| Crystal | Symmetry | System | Theory | Result |
|---|---|---|---|---|
| BaVO2(PO4) | P21/c | calculated at 600 K | DFT (r2SCAN) | frequency below which heat is carried (50%) 45 cm-1; frequency below which heat is carried (90%) 249 cm-1 |
| CsTbSiS4 | P212121 | calculated at 300 K | r²SCAN+rVV10 | frequency below which heat is carried (50%) 36 cm-1; frequency below which heat is carried (90%) 117 cm-1 |
| MgTi2O5 | Cmc21 | - | DFT (r2SCAN) | rms displacement at 298 K (Mg, a) 0.067 Å; rms displacement at 298 K (Mg, b) 0.068 Å; rms displacement at 298 K (Mg, c) 0.082 Å; rms displacement at 298 K (Ti, a) 0.064 Å; rms displacement at 298 K (Ti, b) 0.069 Å; rms displacement at 298 K (Ti, c) 0.064 Å |
| SrCa4Te5 | I4/mmm | - | r²SCAN+rVV10 | mean on site force constant (Sr) 84 N/m; mean on site force constant (Ca) 59 N/m; mean on site force constant (Te) 72 N/m |